We ran RPBE + harmonic transition-state theory on rescaled r²SCAN geometries and vibrations on diffusion of interstitial B in zirconium monocarbide [#225] (exposed to B<sub>2</sub>H<sub>6</sub> and H<sub>2</sub> at 1 bar each, extrapolated from infinite dilution, ignoring compound formation) (remark: not checked against measurements) and found that its log10 permeability in atoms/(m·s) at 100 °C is -10.6, its log10 permeability in atoms/(m·s) at 400 °C is 6.4 and its log10 permeability in atoms/(m·s) at 800 °C is 14.4.
We ran PBEsol + harmonic transition-state theory on rescaled r²SCAN geometries and vibrations on diffusion of interstitial Br in tungsten mononitride [#221] (resting configuration: Br substitutes for N and expels it, in 1 bar HBr + 1 bar H<sub>2</sub>, ideal dilute solution without compound formation) (remark: not checked against measurements; the lowest interstitial has a host atom off its site, which may take a high barrier to reach; in the undisturbed crystal it would dissolve less, bind to vacancies much more strongly and perhaps move faster; the small cell strains the interstitial, raising its energy; one saddle of the network is mostly a move of host atoms, with an assumed prefactor; a lower path may have been missed) and found that its log10 permeability in atoms/(m·s) at 100 °C is -116.4, its log10 permeability in atoms/(m·s) at 400 °C is -57.3 and its log10 permeability in atoms/(m·s) at 800 °C is -29.8.
We ran RPBE + harmonic transition-state theory on rescaled r²SCAN geometries and vibrations on diffusion of interstitial S in pentatitanium trisilicide [#193] (along the [001] axis of most rapid transport, exposed to H<sub>2</sub>S and H<sub>2</sub> at 1 bar each, treated as a dilute solid solution with no compound precipitation) (remark: not checked against measurements; a lower path may have been missed; beyond the dilute limit, so only a formal value) and found that its log10 permeability in atoms/(m·s) at 100 °C is 9.3, its log10 permeability in atoms/(m·s) at 400 °C is 13.6 and its log10 permeability in atoms/(m·s) at 800 °C is 15.7.
When diffusion of interstitial He in ruthenium oxide [#136] (along the fastest direction [001], He pressure of 1 bar, assuming a dilute solution and no compound formation) is calculated with r²SCAN+rVV10 + harmonic transition-state theory on rescaled r²SCAN geometries and vibrations (remark: not checked against measurements; run without spin, though r2SCAN would give the crystal moments; rough, as the barrier is comparable to kT), the log10 permeability in atoms/(m·s) at 100 °C is -14.8, the log10 permeability in atoms/(m·s) at 400 °C is -1.2 and the log10 permeability in atoms/(m·s) at 800 °C is 5.1.
We ran PBEsol + harmonic transition-state theory on rescaled r²SCAN geometries and vibrations on N migration by the interstitial mechanism in Mo3Si [Pm-3n] (under 1 bar of N2, as if the solution stayed dilute and no compound formed) (remark: not checked against measurements) and found that its log10 permeability in atoms/(m·s) at 100 °C is -19.4, its log10 permeability in atoms/(m·s) at 400 °C is -2.6 and its log10 permeability in atoms/(m·s) at 800 °C is 5.2.
We ran PBEsol + harmonic transition-state theory on rescaled r²SCAN geometries and vibrations on diffusion of interstitial Br in ditantalum nitride [#162] (highest-D direction, (001) in-plane, exposed to HBr and H<sub>2</sub> each at 1 bar, Henrian behavior and no compound precipitation assumed) (remark: not checked against measurements; the lowest interstitial has a host atom off its site, which may take a high barrier to reach; in the undisturbed crystal it would dissolve less, bind to vacancies more strongly and perhaps move faster; the small cell strains the interstitial, raising its energy; the small cell strains the saddle, raising its energy; reaching this path from the most stable site may cost more) and found that its log10 permeability in atoms/(m·s) at 100 °C is -97.4, its log10 permeability in atoms/(m·s) at 400 °C is -46.9 and its log10 permeability in atoms/(m·s) at 800 °C is -23.4.
We ran PBEsol + harmonic transition-state theory on rescaled r²SCAN geometries and vibrations on diffusion of interstitial F in zirconium [#194] (approximately isotropic, value for the fastest direction, HF and H<sub>2</sub> at 1 bar each, hypothetical dilute solid solution with no compound phases) (remark: not checked against measurements; beyond the dilute limit, so only a formal value) and found that its log10 permeability in atoms/(m·s) at 100 °C is 15.2, its log10 permeability in atoms/(m·s) at 400 °C is 16.4 and its log10 permeability in atoms/(m·s) at 800 °C is 17.0.
When S migration by the interstitial mechanism in ScAl [Pm-3m] (under 1 bar each of H2S and H2, as if the solution stayed dilute and no compound formed) is calculated with r²SCAN+rVV10 + harmonic transition-state theory on rescaled r²SCAN geometries and vibrations (remark: not checked against measurements; the whole cell distorts at a saddle, so it may depend much on the cell's size; beyond the dilute limit, so only a formal value), the log10 permeability in atoms/(m·s) at 100 °C is 10.8, the log10 permeability in atoms/(m·s) at 400 °C is 14.9 and the log10 permeability in atoms/(m·s) at 800 °C is 17.0.
We ran r²SCAN+rVV10 + harmonic transition-state theory on rescaled r²SCAN geometries and vibrations on S migration by the interstitial mechanism in NbAl3 [I4/mmm] (in the fastest direction, nearly isotropic, under 1 bar of S2, as if the solution stayed dilute and no compound formed) (remark: not checked against measurements; reaching this path from the most stable site may cost more) and found that its log10 permeability in atoms/(m·s) at 100 °C is -39.1, its log10 permeability in atoms/(m·s) at 400 °C is -13.9 and its log10 permeability in atoms/(m·s) at 800 °C is -2.0.
When diffusion of interstitial I in IrAl [#221] (exposed to HI and H<sub>2</sub> at 1 bar each, extrapolated from infinite dilution, ignoring compound formation) is calculated with r²SCAN + harmonic transition-state theory (remark: not checked against measurements; the real crystal is probably full of vacancies, unlike this ideal one; the small cell strains the interstitial, raising its energy; the small cell strains the saddle, raising its energy), the log10 permeability in atoms/(m·s) at 100 °C is -195.8, the log10 permeability in atoms/(m·s) at 400 °C is -101.0 and the log10 permeability in atoms/(m·s) at 800 °C is -56.9.
When diffusion of interstitial B in Ru<sub>2</sub>Al<sub>3</sub> [#139] (highest-D direction, (001) in-plane, exposed to B<sub>2</sub>H<sub>6</sub> and H<sub>2</sub> each at 1 bar, Henrian behavior and no compound precipitation assumed) is calculated with RPBE + harmonic transition-state theory on rescaled r²SCAN geometries and vibrations (remark: not checked against measurements), the log10 permeability in atoms/(m·s) at 100 °C is -7.3.
We ran RPBE + harmonic transition-state theory on rescaled r²SCAN geometries and vibrations on diffusion of interstitial B in dimolybdenum carbide [#60] (along the [001] axis of most rapid transport, exposed to B<sub>2</sub>H<sub>6</sub> and H<sub>2</sub> at 1 bar each, treated as a dilute solid solution with no compound precipitation) (remark: not checked against measurements; one saddle of the network is mostly a move of host atoms, with an assumed prefactor; beyond the dilute limit, so only a formal value) and found that its log10 permeability in atoms/(m·s) at 400 °C is 6.9 and its log10 permeability in atoms/(m·s) at 800 °C is 14.7.
We ran r²SCAN + harmonic transition-state theory on diffusion of interstitial O in zirconium disilicide [#63] (∥ [100] (fastest axis), P_O<sub>2</sub> = 1 bar, hypothetical dilute solid solution with no compound formed) (remark: not checked against measurements; an unconverged hop may be higher; beyond the dilute limit, so only a formal value) and found that its log10 permeability in atoms/(m·s) at 100 °C is 26.6, its log10 permeability in atoms/(m·s) at 400 °C is 22.6 and its log10 permeability in atoms/(m·s) at 800 °C is 20.9.
When diffusion of interstitial Cl in titanium [#194] (highest-D direction, (001) in-plane, exposed to HCl and H<sub>2</sub> each at 1 bar, Henrian behavior and no compound precipitation assumed) is calculated with RPBE + harmonic transition-state theory on rescaled r²SCAN geometries and vibrations (remark: not checked against measurements), the log10 permeability in atoms/(m·s) at 100 °C is -10.9, the log10 permeability in atoms/(m·s) at 400 °C is 1.5 and the log10 permeability in atoms/(m·s) at 800 °C is 7.4.
When diffusion of interstitial B in platinum dialuminide [#225] (resting configuration: B substitutes for Pt and expels it, in 1 bar B<sub>2</sub>H<sub>6</sub> + 1 bar H<sub>2</sub>, ideal dilute solution without compound formation) is calculated with PBEsol + harmonic transition-state theory on rescaled r²SCAN geometries and vibrations (remark: not checked against measurements; the lowest interstitial has a host atom off its site, which may take a high barrier to reach; in the undisturbed crystal it would dissolve less, bind to vacancies much more strongly and perhaps move faster; reaching this path from the most stable site may cost more; beyond the dilute limit, so only a formal value), the log10 permeability in atoms/(m·s) at 800 °C is 15.7.
When diffusion of interstitial C in titanium diboride [#191] (highest-D direction, (001) in-plane, exposed to CH<sub>4</sub> and H<sub>2</sub> each at 1 bar, Henrian behavior and no compound precipitation assumed) is calculated with r²SCAN+rVV10 + harmonic transition-state theory on rescaled r²SCAN geometries and vibrations (remark: not checked against measurements; one hop wasn't confirmed by a DFT saddle, so a barrier may be higher; reaching this path from the most stable site may cost more), the log10 permeability in atoms/(m·s) at 100 °C is -70.5, the log10 permeability in atoms/(m·s) at 400 °C is -27.0 and the log10 permeability in atoms/(m·s) at 800 °C is -6.6.
We ran RPBE + harmonic transition-state theory on rescaled r²SCAN geometries and vibrations on diffusion of interstitial Cl in titanium disilicide [#63] (kick-out path with Cl replacing lattice Si, fastest axis [001], Cl<sub>2</sub> pressure of 1 bar, dilute limit, compound formation neglected) (remark: not checked against measurements; one hop wasn't confirmed by a DFT saddle, so a barrier may be higher; reaching this path from the most stable site may cost more) and found that its log10 permeability in atoms/(m·s) at 100 °C is -73.8, its log10 permeability in atoms/(m·s) at 400 °C is -33.0 and its log10 permeability in atoms/(m·s) at 800 °C is -14.0.
We ran r²SCAN+rVV10 + harmonic transition-state theory on rescaled r²SCAN geometries and vibrations on diffusion of interstitial C in rhenium [#194] (highest-D direction, (001) in-plane, exposed to CH<sub>4</sub> and H<sub>2</sub> each at 1 bar, Henrian behavior and no compound precipitation assumed) (remark: the same calculation in r2SCAN missed its lab check on diffusivities) and found that its log10 permeability in atoms/(m·s) at 100 °C is -19.1 and its log10 permeability in atoms/(m·s) at 400 °C is 1.9.
We ran PBEsol + harmonic transition-state theory on rescaled r²SCAN geometries and vibrations on diffusion of interstitial S in tungsten carbide [#187] (S on the C site with that C atom displaced, fastest direction, in the (001) plane, 1 bar S<sub>2</sub>, dilute limit, no compound formation) (remark: not checked against measurements; the small cell strains the saddle, raising its energy; a lower path may have been missed) and found that its log10 permeability in atoms/(m·s) at 100 °C is -102.3, its log10 permeability in atoms/(m·s) at 400 °C is -48.9 and its log10 permeability in atoms/(m·s) at 800 °C is -24.2.
We ran r²SCAN + harmonic transition-state theory on diffusion of interstitial S in dititanium nitride [#136] (in its stable configuration S displaces N and occupies its site, along [001], where diffusion is fastest, H<sub>2</sub>S and H<sub>2</sub> partial pressures of 1 bar each, dilute limit assumed, compound formation neglected) (remark: not checked against measurements; the lowest interstitial has a host atom off its site, which may take a high barrier to reach; in the undisturbed crystal it would dissolve less, bind to vacancies more strongly and perhaps move faster; one saddle of the network is mostly a move of host atoms, with an assumed prefactor; reaching this path from the most stable site may cost more) and found that its log10 permeability in atoms/(m·s) at 100 °C is 9.6, its log10 permeability in atoms/(m·s) at 400 °C is 13.8 and its log10 permeability in atoms/(m·s) at 800 °C is 15.9.
We ran RPBE + harmonic transition-state theory on rescaled r²SCAN geometries and vibrations on diffusion of interstitial P in titanium monocarbide [#225] (resting configuration: P substitutes for C and expels it, in 1 bar PH<sub>3</sub> + 1 bar H<sub>2</sub>, ideal dilute solution without compound formation) (remark: not checked against measurements; the lowest interstitial has a host atom off its site, which may take a high barrier to reach; in the undisturbed crystal it would dissolve less, bind to vacancies more strongly and perhaps move faster; a lower path may have been missed; reaching this path from the most stable site may cost more) and found that its log10 permeability in atoms/(m·s) at 100 °C is -76.3, its log10 permeability in atoms/(m·s) at 400 °C is -32.0 and its log10 permeability in atoms/(m·s) at 800 °C is -11.3.
We ran PBEsol + harmonic transition-state theory on rescaled r²SCAN geometries and vibrations on diffusion of interstitial He in tantalum monocarbide [#225] (exposed to helium at 1 bar, assuming the solute remains dilute and no compound precipitates) (remark: not checked against measurements; the barrier differs much at the rougher settings that chose the path) and found that its log10 permeability in atoms/(m·s) at 100 °C is -73.6, its log10 permeability in atoms/(m·s) at 400 °C is -33.5 and its log10 permeability in atoms/(m·s) at 800 °C is -15.0.
When diffusion of interstitial P in tungsten disilicide [#139] (kick-out path with P replacing lattice Si, fastest axis [001], P2 pressure of 1 bar, dilute limit, compound formation neglected) is calculated with r²SCAN+rVV10 + harmonic transition-state theory on rescaled r²SCAN geometries and vibrations (remark: not checked against measurements; reaching this path from the most stable site may cost more), the log10 permeability in atoms/(m·s) at 100 °C is -73.7, the log10 permeability in atoms/(m·s) at 400 °C is -32.7 and the log10 permeability in atoms/(m·s) at 800 °C is -13.6.
We ran RPBE + harmonic transition-state theory on rescaled r²SCAN geometries and vibrations on S migration by the interstitial mechanism in W [Pm-3n] (under 1 bar each of H2S and H2, as if the solution stayed dilute and no compound formed) (remark: not checked against measurements) and found that its log10 permeability in atoms/(m·s) at 100 °C is -48.2, its log10 permeability in atoms/(m·s) at 400 °C is -17.9 and its log10 permeability in atoms/(m·s) at 800 °C is -3.8.
We ran RPBE + harmonic transition-state theory on rescaled r²SCAN geometries and vibrations on S migration by the interstitial mechanism in CoSi [P213] (under 1 bar each of H2S and H2, as if the solution stayed dilute and no compound formed) (remark: not checked against measurements; the small cell strains the interstitial, raising its energy; the small cell strains the saddle, raising its energy) and found that its log10 permeability in atoms/(m·s) at 100 °C is -76.1, its log10 permeability in atoms/(m·s) at 400 °C is -33.9 and its log10 permeability in atoms/(m·s) at 800 °C is -14.3.
When diffusion of interstitial Br in trinickel aluminide [#221] (Br displaces a lattice Ni atom and takes its site en route, Br<sub>2</sub> pressure of 1 bar, dilute-solution approximation, compound formation neglected) is calculated with r²SCAN + harmonic transition-state theory (remark: not checked against measurements; run without spin, though r2SCAN would give the crystal moments; the small cell strains the interstitial, raising its energy; the small cell strains the saddle, raising its energy), the log10 permeability in atoms/(m·s) at 100 °C is -71.7, the log10 permeability in atoms/(m·s) at 400 °C is -32.0 and the log10 permeability in atoms/(m·s) at 800 °C is -13.6.
When diffusion of interstitial O in TiTaN<sub>2</sub> [#141] (kick-out path with O replacing lattice N, fastest axis [001], O<sub>2</sub> pressure of 1 bar, dilute limit, compound formation neglected) is calculated with RPBE + harmonic transition-state theory on rescaled r²SCAN geometries and vibrations (remark: not checked against measurements; the real crystal is probably full of vacancies, unlike this ideal one; one saddle of the network is mostly a move of host atoms, with an assumed prefactor), the log10 permeability in atoms/(m·s) at 100 °C is -18.1, the log10 permeability in atoms/(m·s) at 400 °C is -2.3 and the log10 permeability in atoms/(m·s) at 800 °C is 5.1.
We ran r²SCAN + harmonic transition-state theory on diffusion of interstitial P in dinickel silicide [#62] (in its stable configuration P displaces Si and occupies its site, along [010], where diffusion is fastest, PH<sub>3</sub> and H<sub>2</sub> partial pressures of 1 bar each, dilute limit assumed, compound formation neglected) (remark: not checked against measurements; the lowest interstitial has a host atom off its site, which may take a high barrier to reach; in the undisturbed crystal it would dissolve less, bind to vacancies more strongly and perhaps move faster; the small cell strains the saddle, raising its energy; reaching this path from the most stable site may cost more) and found that its log10 permeability in atoms/(m·s) at 100 °C is -32.3, its log10 permeability in atoms/(m·s) at 400 °C is -7.7 and its log10 permeability in atoms/(m·s) at 800 °C is 3.9.
When diffusion of interstitial O in divanadium nitride [#162] (parallel to the (001) plane, where diffusion is fastest, p(O<sub>2</sub>) = 1 bar, dilute limit, compound formation neglected) is calculated with RPBE + harmonic transition-state theory on rescaled r²SCAN geometries and vibrations (remark: not checked against measurements; one saddle of the network is mostly a move of host atoms, with an assumed prefactor; beyond the dilute limit, so only a formal value), the log10 permeability in atoms/(m·s) at 100 °C is 19.4, the log10 permeability in atoms/(m·s) at 400 °C is 18.4 and the log10 permeability in atoms/(m·s) at 800 °C is 18.0.
When Cl migration by the interstitial mechanism in V2AlC [P63/mmc] (in the fastest direction, within the (001) plane, under 1 bar each of HCl and H2, as if the solution stayed dilute and no compound formed) is calculated with r²SCAN+rVV10 + harmonic transition-state theory on rescaled r²SCAN geometries and vibrations (remark: not checked against measurements; one saddle of the network is mostly a move of host atoms, with an assumed prefactor), the log10 permeability in atoms/(m·s) at 100 °C is -63.5, the log10 permeability in atoms/(m·s) at 400 °C is -27.7 and the log10 permeability in atoms/(m·s) at 800 °C is -11.0.
When I migration by the interstitial mechanism in RuSi [Pm-3m] (at rest I takes a site of Si and pushes that atom out, under 1 bar of I2, as if the solution stayed dilute and no compound formed) is calculated with r²SCAN + harmonic transition-state theory (remark: not checked against measurements; the small cell strains the interstitial, raising its energy; the small cell strains the saddle, raising its energy; one saddle of the network is mostly a move of host atoms, with an assumed prefactor), the log10 permeability in atoms/(m·s) at 100 °C is -176.1, the log10 permeability in atoms/(m·s) at 400 °C is -89.9 and the log10 permeability in atoms/(m·s) at 800 °C is -49.9.
We ran PBEsol + harmonic transition-state theory on rescaled r²SCAN geometries and vibrations on diffusion of interstitial Cl in iridium dioxide [#136] (Cl on the O site with that atom kicked out in the ground state, along the fastest diffusion direction, [001], at 1 bar Cl<sub>2</sub>, assuming a dilute solution and no compound formation) (remark: not checked against measurements; one saddle of the network is mostly a move of host atoms, with an assumed prefactor; an unconverged hop may be higher; a lower path may have been missed; reaching this path from the most stable site may cost more) and found that its log10 permeability in atoms/(m·s) at 100 °C is -66.3, its log10 permeability in atoms/(m·s) at 400 °C is -29.0 and its log10 permeability in atoms/(m·s) at 800 °C is -11.7.